Computed values

GAM run on (010) ordered In0.75Ga0.25P0.25Sb0.75 surface in Cm, #8, film 6.6 angstroms in thickness finished: electron affinity = 4.25 eV
LDA run on ordered GaTe0.5Se0.5 in C2/m, #12, two-dimensional structure, layer count 1 finished: electron affinity = 4.33 eV